Computed values

NbTaC2 [Pm] by PET-OMAD-S (machine-learned potential) → lowest zone-center optical phonon frequency (negative if imaginary) 56.09 cm-1
AlTiTaO6 [P42nm] by RPBE → hole effective mass (harmonic mean over directions) 2.049 m0